{"compound": "clean TiO2 anatase (101)", "system": "ordered monolayer of the thiol C6HF5S (R-SH → RS* + H*, R = pentafluorophenyl, H* on a surface anion), coverage 2.58 molecules nm⁻², 1 per surface cell", "method": "rev-vdW-DF2", "remark": "this kind of calculation missed its lab check; such changes were mostly too negative", "vacuum level shift ΔE_vac on coating, excluding band bending [eV]": 0.35}
{"compound": "hydroxylated alpha-Al2O3(1-102), 4.1 terminal OH nm⁻² and 4.1 bridging OH nm⁻²", "system": "ordered monolayer of the aminosilane C14H16F17NSi (O-H* + R-SiMe2(NMe2) → O-SiMe2R* + HNMe2, R = 1H,1H,2H,2H-perfluorodecyl), coverage 2.05 molecules nm⁻², 1 per surface cell", "method": "r²SCAN+rVV10 on rev-vdW-DF2 geometries", "remark": "this kind of calculation missed its lab check; such changes were mostly too negative", "vacuum level shift ΔE_vac on coating, excluding band bending [eV]": 0.54}
{"compound": "adsorbate-free rutile-type GeO2(110)", "system": "ordered monolayer of the alcohol C4H10O (R-OH → RO* + H*, R = butyl, H* on a surface anion), coverage 2.8 molecules nm⁻², 1 per surface cell", "method": "rev-vdW-DF2", "remark": "this kind of calculation missed its lab check; sensitive to the slab's thickness; such changes were mostly too negative", "vacuum level shift ΔE_vac on coating, excluding band bending [eV]": -1.66}
{"compound": "bare Pt(111)", "system": "ordered monolayer of the carboxylic acid C11H5F17O2 (R-COOH → RCOO* + ½ H2, R = 1H,1H,2H,2H-perfluorodecyl), 2.5 molecules per nm², 1 per cell", "method": "optB88-vdW on rev-vdW-DF2 geometries", "remark": "this kind of calculation missed its lab check; such changes were mostly too negative; noisy by about 0.05 eV", "coating-induced work function change [eV]": 0.05}
{"compound": "pristine Al(111)", "system": "ordered monolayer of the phosphonic acid C7H9O3P (R-PO(OH)2 → RPO3H* + ½ H2, R = benzyl), coverage 3.63 molecules nm⁻², 1 per surface cell", "method": "r²SCAN+rVV10 on rev-vdW-DF2 geometries", "remark": "this kind of calculation missed its lab check; such changes were mostly too negative; a thicker slab binds a little more weakly", "coating-induced work function change [eV]": -1.58}
{"compound": "pristine Ru(0001)", "system": "ordered monolayer of the carboxylic acid C7H5F9O2 (R-COOH → RCOO* + ½ H2, R = 1H,1H,2H,2H-perfluorohexyl), coverage 3.17 molecules nm⁻², 2 per surface cell", "method": "r²SCAN+rVV10 on rev-vdW-DF2 geometries", "remark": "this kind of calculation missed its lab check; such changes were mostly too negative", "coating-induced work function change [eV]": 0.54}
{"compound": "pristine (0001) surface of hexagonal La2O3", "system": "ordered monolayer of the phosphonic acid C6H7O3P (R-PO(OH)2 → RPO3H* + H*, R = phenyl, H* on a surface anion), coverage 4.99 molecules nm⁻², 2 per surface cell", "method": "BEEF-vdW on rev-vdW-DF2 geometries", "remark": "this kind of calculation missed its lab check; such changes were mostly too negative; protons moved, so the layer isn't quite the equation's product; includes a rearrangement of the surface", "vacuum level shift ΔE_vac on coating, excluding band bending [eV]": -0.30}
{"compound": "α-quartz SiO2(0001) with 9.7 geminal silanols per nm²", "system": "ordered monolayer of the aminosilane C22H49NSi (O-H* + R-SiMe2(NMe2) → O-SiMe2R* + HNMe2, R = octadecyl), 3.25 molecules per nm², 2 per cell", "method": "BEEF-vdW on rev-vdW-DF2 geometries", "remark": "this kind of calculation missed its lab check; such changes were mostly too negative", "vacuum level shift ΔE_vac on coating, excluding band bending [eV]": -1.38}
{"compound": "pristine Ag(111)", "system": "ordered monolayer of C6H6O (R-OH → RO* + ½ H2, R = phenyl), coverage 3.47 molecules nm⁻², 1 per surface cell", "method": "r²SCAN+rVV10 on rev-vdW-DF2 geometries", "remark": "this kind of calculation missed its lab check; such changes were mostly too negative", "coating-induced work function change [eV]": 0.03}
{"compound": "pristine Ir(111)", "system": "ordered monolayer of the phosphonic acid C18H39O3P (R-PO(OH)2 → RPO3H* + ½ H2, R = octadecyl), coverage 4.49 molecules nm⁻², 2 per surface cell", "method": "r²SCAN+rVV10 on rev-vdW-DF2 geometries", "remark": "this kind of calculation missed its lab check; such changes were mostly too negative; a proton has passed between the heads, so the equation gives their average form", "coating-induced work function change [eV]": -2.40}
{"compound": "bare ZrN(100)", "system": "ordered monolayer of the carboxylic acid C13H26O2 (R-COOH → RCOO* + ½ H2, R = dodecyl), 4.77 molecules per nm², 1 per cell", "method": "optB88-vdW on rev-vdW-DF2 geometries", "remark": "this kind of calculation missed its lab check; such changes were mostly too negative; noisy by about 0.05 eV", "coating-induced work function change [eV]": 0.19}
{"compound": "bare Ta(110)", "system": "ordered monolayer of the carboxylic acid C13H23F3O2 (R-COOH → RCOO* + ½ H2, R = 12,12,12-trifluorododecyl), 3.26 molecules per nm², 1 per cell", "method": "rev-vdW-DF2", "remark": "this kind of calculation missed its lab check; such changes were mostly too negative; a carboxylate has bent over, and binds through its carbon too", "coating-induced work function change [eV]": -0.67}
{"compound": "bare (110)-oriented RuO2 surface", "system": "ordered monolayer of the phosphonic acid C18H39O3P (R-PO(OH)2 → RPO3H* + H*, R = octadecyl, H* on a surface anion), coverage 5.1 molecules nm⁻², 2 per surface cell", "method": "rev-vdW-DF2", "remark": "this kind of calculation missed its lab check; r2SCAN+rVV10's magnetism here may be an artefact; such changes were mostly too negative; not every molecule is bonded to the surface; protons moved, so the layer isn't quite the equation's product; without spin, though the layer may be magnetic", "coating-induced work function change [eV]": -0.83}
{"compound": "adsorbate-free rutile-type SnO2(110)", "system": "ordered monolayer of the carboxylic acid C9H18O2 (R-COOH → RCOO* + H*, R = octyl, H* on a surface anion), coverage 2.33 molecules nm⁻², 1 per surface cell", "method": "r²SCAN+rVV10 on rev-vdW-DF2 geometries", "remark": "this kind of calculation missed its lab check; sensitive to the slab's thickness; such changes were mostly too negative", "vacuum level shift ΔE_vac on coating, excluding band bending [eV]": -2.02}
{"compound": "uncoated θ-TaN(0001) whose outermost layer is Ta", "system": "ordered monolayer of the thiol C4H10S (R-SH → RS* + ½ H2, R = butyl), coverage 3.84 molecules nm⁻², 2 per surface cell", "method": "optB88-vdW on rev-vdW-DF2 geometries", "remark": "this kind of calculation missed its lab check; such changes were mostly too negative; noisy by about 0.05 eV", "coating-induced work function change [eV]": -1.88}
{"compound": "bare (10-10)-oriented AlN surface", "system": "ordered monolayer of the sulfonic acid C18H38O3S (R-SO3H → RSO3* + H*, R = octadecyl, H* on a surface anion), coverage 3.24 molecules nm⁻², 1 per surface cell", "method": "rev-vdW-DF2", "remark": "this kind of calculation missed its lab check; such changes were mostly too negative", "vacuum level shift ΔE_vac on coating, excluding band bending [eV]": -0.74}
{"compound": "pristine Cu(110)", "system": "ordered monolayer of the phosphonic acid C4H11O3P (R-PO(OH)2 → RPO3H* + ½ H2, R = butyl), coverage 3.72 molecules nm⁻², 1 per surface cell", "method": "BEEF-vdW on rev-vdW-DF2 geometries", "remark": "this kind of calculation missed its lab check; such changes were mostly too negative; a thicker slab binds a little more weakly", "coating-induced work function change [eV]": -0.55}
{"compound": "pristine W(110)", "system": "ordered monolayer of the phosphonic acid C6H2F5O3P (R-PO(OH)2 → RPO3H* + ½ H2, R = pentafluorophenyl), coverage 2.83 molecules nm⁻², 1 per surface cell", "method": "r²SCAN+rVV10 on rev-vdW-DF2 geometries", "remark": "this kind of calculation missed its lab check; such changes were mostly too negative", "coating-induced work function change [eV]": -1.30}
{"compound": "bare CoSi2(111), ending in a Si-Co-Si trilayer", "system": "ordered monolayer of the carboxylic acid C13H26O2 (R-COOH → RCOO* + ½ H2, R = dodecyl), coverage 5.47 molecules nm⁻², 2 per surface cell", "method": "rev-vdW-DF2", "remark": "this kind of calculation missed its lab check; such changes were mostly too negative; includes a rearrangement of the surface", "coating-induced work function change [eV]": -1.93}
{"compound": "pristine Ni(111)", "system": "ordered monolayer of the thiol C10H5F17S (R-SH → RS* + ½ H2, R = 1H,1H,2H,2H-perfluorodecyl), coverage 2.75 molecules nm⁻², 1 per surface cell", "method": "r²SCAN+rVV10 on rev-vdW-DF2 geometries", "remark": "this kind of calculation missed its lab check; such changes were mostly too negative", "coating-induced work function change [eV]": 0.03}
{"compound": "bare (110)-oriented NiAl surface", "system": "ordered monolayer of the phosphonic acid C8H19O3P (R-PO(OH)2 → RPO3* + H2, R = octyl), coverage 3.46 molecules nm⁻², 2 per surface cell", "method": "BEEF-vdW on rev-vdW-DF2 geometries", "remark": "this kind of calculation missed its lab check; such changes were mostly too negative; the molecules pull a cation off the surface, and may etch it", "coating-induced work function change [eV]": -1.68}
{"compound": "bare WC(0001), ending in W", "system": "ordered monolayer of the thiol C10H5F17S (R-SH → RS* + ½ H2, R = 1H,1H,2H,2H-perfluorodecyl), 2.28 molecules per nm², 1 per cell", "method": "r²SCAN+rVV10 on rev-vdW-DF2 geometries", "remark": "this kind of calculation missed its lab check; such changes were mostly too negative", "coating-induced work function change [eV]": -1.03}
{"compound": "hydroxylated monoclinic HfO2 (-111) carrying terminal OH at 2.3 nm⁻² and bridging OH at 2.3 nm⁻²", "system": "ordered monolayer of the aminosilane C12H29NSi (O-H* + R-SiMe2(NMe2) → O-SiMe2R* + HNMe2, R = octyl), coverage 2.29 molecules nm⁻², 1 per surface cell", "method": "rev-vdW-DF2", "remark": "this kind of calculation missed its lab check; such changes were mostly too negative", "vacuum level shift ΔE_vac on coating, excluding band bending [eV]": -0.36}
{"compound": "bare GaN(10-10)", "system": "ordered monolayer of the carboxylic acid C13H26O2 (R-COOH → RCOO* + H*, R = dodecyl, H* on a surface anion), 3.04 molecules per nm², 1 per cell", "method": "rev-vdW-DF2", "remark": "this kind of calculation missed its lab check; such changes were mostly too negative", "vacuum level shift ΔE_vac on coating, excluding band bending [eV]": -1.27}